First-principles data

- CsSmCdSe3 (Cmcm, orthorhombic): revPBE+D3 (remark: 4f levels left out) calculated direct gap Eg^dir 2.17 eV; vs lab value: band gap = 2.45 eV (single crystal, (001) face)
- KI (Fm-3m): vdW-DF3-opt2 elastic tensor component C33 35.4 GPa, elastic tensor component C44 3.6 GPa, elastic tensor component C66 3.6 GPa; vs lab value: C44 = 3.7 GPa (rocksalt)